Simulation summary

DFT (r2SCAN) predicts that Sc6RuIr5 in Cmmm has a V/N of 16.5 A^3/atom.

r2SCAN+rVV10 gives rhombohedral SrSn2P2 in R-3m an Im ε_inter at ħω = 3 eV of 21 and an Im ε_inter at ħω = 5 eV of 10.

r2SCAN+rVV10 gives monoclinic Ti(HPO4)2·H2O in P21/c a K0 of 32 GPa.

DFT (r2SCAN) predicts that Y3Zn8 in Immm has a K0 of 77 GPa.

DFT (r2SCAN) predicts that hexagonal Ca2Ir7Al12 in P-6 has a second-order elastic constant C11 of 186 GPa, a second-order elastic constant C12 of 124 GPa, a second-order elastic constant C13 of 108 GPa, a second-order elastic constant C33 of 234 GPa and a second-order elastic constant C44 of 70.4 GPa.

r2SCAN shifted to the HSE06 gap predicts that paraelectric lithium metatantalate has a refractive index at 589 nm (E ⊥ c) of 2.16 and a refractive index for 589 nm light polarised parallel to the c-axis of 2.21. When LiTaO3 (R3c) is measured, the refractive index is 2.18 (single crystal, in the basal plane, ordinary index) and the refractive index is 2.18 (at 630 nm, along c, 298 K).

DFT (r2SCAN) gives monoclinic K2CaZn2O4 in C2/m a hole effective mass along the c axis of 1.9 m_e, a m*h,b of 2.2 m_e and an effective mass of holes normal to the (100) plane of 32 m_e.

r2SCAN+U gives rhombohedral NiMn5(PO4)6 in R3 a saturation magnetic polarisation Js of 0.30 T.